According to r2SCAN meta-GGA, TiSi2O6 in C2 (+3.6% shear strain between [001] and [010]) (remark: doubtful) has a hole mass (harmonic mean over directions) of 2.449 m_e.
At the r2SCAN meta-GGA level, BaErP2O8 in P-3m1 shows a largest spin moment on one atom of 2.980 μB.
At the PET-OMat-S+D3(BJ) (machine-learned potential) level, InGa7Te3Se5 in P3m1 shows a bulk modulus of 28 GPa.
According to r2SCAN meta-GGA, Hf7AlC2N2 in Pmm2 (at 16 GPa) has a density of states within about 0.4 eV of the Fermi level of 0.429 states/eV per atom.
According to DFT-LDA, C4H16Cl6N2Pt in Immm (-1.6% uniaxial strain along [100]) has a computed smallest direct gap of 2.002 eV.
At the rev-vdW-DF2 level, gamma-SeO2 (-3% biaxial strain in the (001) plane) shows an energy relative to the unstrained cell of 7.181 meV/atom and a mean in-plane stress, positive in tension of -2.553 GPa.
At the HISS level, In3P2Sb in I4/mmm shows a bulk modulus of 76 GPa.
According to MN15, CaBi2O6 in P-31m (+1% biaxial strain in the (10-10) plane, other dimensions held) has a computed band gap of 4.32 eV.
According to EAM (force field), Ti3Mo4 in I4/mmm has an elastic constant C44 of 100.5 GPa, a Poisson's ratio (Hill average) of 0.299, a longitudinal speed of sound in a polycrystal of 6.252 km/s, a transverse speed of sound in a polycrystal of 3.345 km/s and an elastic Debye temperature of 439.0 K.
According to DFT (PBEsol), MnFe2Pt2Ni5 in P4mm has a net magnetic moment of 1.20 μB/atom.
At the r²SCAN+rVV10 level, YAgSTe in R-3m shows a volume of 25.4 Å³/atom.
At the GW (G₀W₀@r²SCAN) level, SrAg2SnS3Se in P21 shows a computed band gap of 1.11 eV.
According to PBEsol+DMFT, CoPtNiSi3 in Pmm2 (-3.6% uniaxial strain along [100], other dimensions held) has a largest lasting moment of a d shell in the paramagnet of 0.086 μB, a largest instantaneous moment of a d shell of 1.302 μB and a mass enhancement of the quasiparticles of 1.120.
According to r²SCAN-L, Au2InSn in Pmmn (started as Pmmn) has a formation energy of -0.18 eV/atom.
According to DFT (PBEsol), Nb2Co7 in C2/m (+0.8% biaxial strain in the (100) plane) has a net magnetic moment of 0.64 μB/atom.
According to r²SCAN+D3(BJ), HfTaTeSSe2 in C2/m (-1.6% biaxial strain in the (010) plane) has a volume of 23.9 Å³/atom.